Computed values

crystal  space group  system  theory  remark  result
La₅AuTe₄  I4/m  -  r2SCAN+rVV10  -  rigidity modulus 28 GPa; tensile modulus 73 GPa
NbGe  P2₁3  dilute limit of Os doping  r2SCAN meta-GGA  -  osmium heat of solution 0.09 eV; solution energy of Os at the solubility limit 0.12 eV; relaxation volume of the Os solute -6.5 Å³
CsK2Au3Sb2  R-3m  interstitial C  r2SCAN+rVV10, against HSE06's band edges  -  donor ionization energy 0.85 eV; acceptor level above the VBM 1.16 eV; deepest defect level measured from the nearest band edge 0.49 eV
HfRhGe  P-62m  -  r2SCAN meta-GGA  -  volume per atom 16.3 Å³ per atom
Hf₂AlN MAX phase  P6₃/mmc  -  DFT-LDA  -  K_0 173 GPa
CaZnSe₂  Pmn2₁  -  r2SCAN+rVV10  -  K_0 48 GPa
Ga₂V₃O₈(010) surface  C2/c  -  r2SCAN+U  -  H adsorption energy at an anion site -0.69 eV
RhGe₃₂Si₃₁  P-43m  -  r2SCAN meta-GGA  -  K_0 84 GPa
UPt₃B  P4mm  -  r2SCAN meta-GGA  -  density ρ 17.17 g/cc; E_compound − E_competing phases -49 meV/atom; atomization energy per atom 6.51 eV atom⁻¹; electronic DOS g(E_F) 0.65 per eV per atom
orthorhombic CaTiO3  Pnma  -  r2SCAN meta-GGA  -  depth of the hole polaron level 1.34 eV; self-trapping energy E_ST of a hole 0.48 eV
MgZr₄N₅(001) surface  I4/m  -  r2SCAN meta-GGA  on (001), N next to Zr, H to N and Zr  r²SCAN barrier height ΔE‡ for dissociating adsorbed NH₃ 0.69 eV; r2SCAN transition-state energy for NH₃ dissociation -0.048 eV
Ge₃Te₄  R-3m  -  r2SCAN meta-GGA  -  volume per atom 28.0 Å³ per atom
SnIrS  P21/c  (100) surface  r2SCAN meta-GGA  -  surface formation energy 1.14 J m-2
NaBiO₂  C2/c  -  an optimally tuned hybrid (PBE-based)  -  tuned SR EXX fraction 21.1 %; Wannier spread Ω of the orbital used for tuning 1.07 Å²
TiNb₂C₂  R-3m  -  r2SCAN meta-GGA  -  K_0 237 GPa
Y₃GaN₂  P6₃/mmc  -  r2SCAN meta-GGA  -  net spin moment 0.00 μ_B/atom